DFT results

Compound, Case, Theory, Remark, Result
amorphous indium gallium oxide with an atomic In:Ga ratio of 1:2, "In atom (neighbours O at 2.03, 2.11, 2.13, 2.18 and 2.19 Å; nearest metal Ga at 3.18 Å; 2.44 Å from the defect) at an O vacancy (charge +2; the missing O was bonded to 2 In and 2 Ga; nearest metals Ga at 2.3 Å, In at 2.4 Å, Ga at 2.4 Å, In at 2.4 Å and Ga at 3.3 Å)", LAK on r2SCAN geometries, "such values missed their lab check, which had only other elements; a learned potential made the glass", ¹¹⁵In nuclear quadrupole coupling constant (C_Q) 286 MHz; EFG asymmetry parameter η 0.79
amorphous phase of In-Ga-Zn-O with 2:3:1 cation stoichiometry, "In atom (bonded to 6 O at 2.13 to 2.42 Å), defect-free, quenched sample 5", HSE06 on r2SCAN geometries, "such values missed their lab check, which had only other elements; a learned potential made the glass", ¹¹⁵In nuclear quadrupole coupling constant (C_Q) -109 MHz
amorphous InGaZnO4, "In atom (bonded to 5 O; 3.90 Å from the defect) at an O vacancy holding two H (charge 0; as one H on metal and a hydroxyl; the missing O was bonded to 3 In; nearest metals In at 2.0 Å, In at 2.2 Å, In at 2.3 Å, Zn at 3.0 Å and In at 3.2 Å)", LAK on r2SCAN geometries, "such values missed their lab check, which had only other elements; a learned potential made the glass; includes a lasting rearrangement of the glass; the sign means little, as η is near 1", ¹¹⁵In nuclear quadrupole coupling constant (C_Q) 267 MHz
amorphous indium gallium oxide with an atomic In:Ga ratio of 2:1, "In atom (bonded to 6 O; 3.34 Å from the defect) at interstitial H (charge -1; as H on metal; nearest metals In at 1.9 Å, In at 1.9 Å, Ga at 2.3 Å, In at 3.2 Å and Ga at 3.3 Å)", LAK on r2SCAN geometries, "such values missed their lab check, which had only other elements; a learned potential made the glass; usually not the lowest form at this charge", ¹¹⁵In nuclear quadrupole coupling constant (C_Q) 167 MHz
amorphous In-Zn oxide (In:Zn = 5:1), "In atom (neighbours O at 2.01, 2.07, 2.08 and 2.13 Å; nearest metal In at 3.42 Å; 2.41 Å from the defect) at an O vacancy (charge +2; the missing O was bonded to 4 In; nearest metals In at 2.4 Å, In at 2.4 Å, In at 2.6 Å, In at 2.7 Å and In at 3.6 Å)", HSE06 on r2SCAN geometries, "such values missed their lab check, which had only other elements; a learned potential made the glass", ¹¹⁵In nuclear quadrupole coupling constant (C_Q) -272 MHz; EFG asymmetry parameter η 0.80
amorphous phase of In-Ga-Zn-O with 3:1:1 cation stoichiometry, "In atom (with a share of the trapped electrons; neighbours O at 2.13, 2.20 and 2.30 Å; nearest metal In at 2.93 Å; 3.19 Å from the defect) at interstitial H (charge -1; as a hydroxyl; nearest metals Ga at 2.6 Å, Ga at 2.7 Å, In at 2.7 Å, In at 2.8 Å and In at 3.2 Å)", r2SCAN, "such values missed their lab check, which had only other elements; a learned potential made the glass; metals trap two of the electrons, and in HSE06 such forms are almost never as stable as charge +1", ¹¹⁵In nuclear quadrupole coupling constant (C_Q) -418 MHz; EFG asymmetry parameter η 0.27
amorphous indium zinc oxide with an atomic In:Zn ratio of 2:1, "In atom (bonded to 5 O at 2.04 to 2.26 Å), defect-free, quenched sample 5", r2SCAN, "such values missed their lab check, which had only other elements; a learned potential made the glass", ¹¹⁵In nuclear quadrupole coupling constant (C_Q) 115 MHz; EFG asymmetry parameter η 0.56
amorphous phase of In-Ga-Zn-O with 2:1:3 cation stoichiometry, "In atom (neighbours O at 2.10, 2.12, 2.20 and 2.28 Å; H at 1.79 Å; nearest metal Ga at 3.15 Å; 1.79 Å from the defect) at an O vacancy holding one H (charge -1; as H on metal; the missing O was bonded to 2 In and 2 Zn; nearest metals Zn at 1.7 Å, In at 1.8 Å, Zn at 2.0 Å, In at 2.4 Å and In at 3.5 Å)", r2SCAN, "such values missed their lab check, which had only other elements; a learned potential made the glass; it may ionize in a larger cell; metals trap two of the electrons, and in HSE06 such forms are almost never as stable as charge +1", ¹¹⁵In nuclear quadrupole coupling constant (C_Q) -150 MHz; EFG asymmetry parameter η 0.37
amorphous phase of In-Ga-Zn-O with 2:1:2 cation stoichiometry, "In atom (with a share of the trapped electrons; neighbours O at 2.19, 2.19, 2.25 and 2.29 Å; nearest metal In at 2.85 Å; 1.97 Å from the defect) at an O vacancy holding one H (charge -1; as H on metal; the missing O was bonded to 2 In and 2 Zn; nearest metals In at 2.0 Å, Zn at 2.0 Å, In at 2.1 Å, Zn at 2.3 Å and Ga at 3.4 Å)", HSE06 on r2SCAN geometries, "such values missed their lab check, which had only other elements; a learned potential made the glass; it may ionize in a larger cell; metals trap two of the electrons, and in HSE06 such forms are almost never as stable as charge +1", ¹¹⁵In nuclear quadrupole coupling constant (C_Q) 237 MHz; EFG asymmetry parameter η 0.76
amorphous In2O3, "In atom (bonded to 6 O; to 7 O without the defect; 2.39 Å from the defect) at an O vacancy holding one H (charge +1; as H on metal; the missing O was bonded to 4 In; nearest metals In at 2.0 Å, In at 2.4 Å, In at 2.5 Å, In at 2.6 Å and In at 3.4 Å)", LAK on r2SCAN geometries, "such values missed their lab check, which had only other elements; a learned potential made the glass", ¹¹⁵In nuclear quadrupole coupling constant (C_Q) 168 MHz
amorphous indium gallium oxide with an atomic In:Ga ratio of 3:1, "In atom (bonded to 6 O; 3.10 Å from the defect) at interstitial H (charge -1; as a hydroxyl; nearest metals Ga at 2.3 Å, Ga at 2.4 Å, In at 2.8 Å, In at 3.0 Å and In at 3.1 Å)", r2SCAN, "such values missed their lab check, which had only other elements; a learned potential made the glass; it may ionize in a larger cell; metals trap two of the electrons, and in HSE06 such forms are almost never as stable as charge +1", ¹¹⁵In nuclear quadrupole coupling constant (C_Q) 93 MHz; EFG asymmetry parameter η 0.76
amorphous phase of In-Ga-Zn-O with 5:1:3 cation stoichiometry, "In atom (bonded to 5 O; 3.34 Å from the defect) at an O vacancy (charge +2; the missing O was bonded to 3 In and 1 Zn; nearest metals Zn at 2.1 Å, In at 2.5 Å, In at 2.6 Å, In at 2.8 Å and Zn at 3.1 Å)", HSE06 on r2SCAN geometries, "such values missed their lab check, which had only other elements; a learned potential made the glass; includes a lasting rearrangement of the glass", ¹¹⁵In nuclear quadrupole coupling constant (C_Q) 168 MHz